TASK predicts that Rb2K3AgO2Te (Pmm2, orthorhombic) (+1% biaxial strain in the (100) plane) has a computed electronic band gap of 3.1 eV.
HSE gives Au3VSe4 (P-43m, cubic) a computed electronic band gap of 1.3 eV.
HSE gives V4Ni (C2/m, monoclinic) (+1.5% biaxial strain in the (001) plane) a computed electronic band gap of 0.0 eV.
r²SCAN predicts that TiSi (P4/mmm) has a computed electronic band gap of 0.0 eV. In the lab, TiSi (Pnma) shows a band gap of 0 eV (metallic, no gap).
GW (G0W0 from r²SCAN) gives BaCaO4 (C2/m, monoclinic) a computed electronic band gap of 5.1 eV.
B3LYP gives FrCsPb2F6 (Fm-3m) a computed electronic band gap of 4.5 eV.
r²SCAN gives K2SrSnS4 (I-42m, tetragonal) (-4.5% biaxial strain in the (001) plane, other dimensions held) a computed electronic band gap of 2.9 eV.
WC gives InGa3P2Sb2 (P-4m2, tetragonal) a computed electronic band gap of 0.0 eV.
HSEsol predicts that LaTi2Ga2 (I4/mmm, tetragonal) has a computed electronic band gap of 0.0 eV.
mTASK predicts that GeS2 (P42/nmc, tetragonal) (+3.6% shear strain between [100] and [001]) has a computed electronic band gap of 2.6 eV. Experimentally, unstrained GeS2 (phase not stated) has a band gap of 3.4 eV.
HSE gives MgCd3S2Se2 (R3m) (+1% biaxial strain in the (0001) plane) a computed electronic band gap of 1.0 eV.
revTPSS predicts that Ba2Al4Si3Ge (P-4m2, tetragonal) has a computed electronic band gap of 0.0 eV.
HSE predicts that A-type Y2O3 (P-3m1) has a computed electronic band gap of 5.8 eV. Experiment gives Y2O3 (Ia-3) a band gap of 5.6 eV (approximate).
DFT-LDA gives AlInGa2S4Se2 (P1, triclinic) (+1.6% uniaxial strain along [010]) a computed electronic band gap of 0.5 eV.
AM05 predicts that LaSc2Zn (P4mm, tetragonal) has a computed electronic band gap of 0.0 eV.
BLYP predicts that wurtzite BN (-2.4% uniaxial strain along [1-100]) has a computed electronic band gap of 5.5 eV. In the lab, unstrained BN (hexagonal, P63/mmc) shows a band gap of 5.95 eV (single crystal, direct, estimated from experiment).